DFT results

compound; space group; case; functional; remark; formation energy [eV]
C4NbZr3; Cmmm, orthorhombic; neutral carbon vacancy (V_C) (next to 1 Nb and 5 Zr), 32-atom simulation cell, with respect to the elemental phases; LDA; doubtful: it includes the strain energy of another functional's geometry; 1.09